Calculated properties

When Ni2Pd2Si3Ge (space group Pm) is calculated with DFT-PBE, the mean distance between the nickel site and the 10 closest atoms is 2.612 Å.

When RhPtNi3Al10 (space group Pm) is calculated with DFT-PBEsol, the mean distance between the nickel site and the 10 closest atoms is 2.510 Å.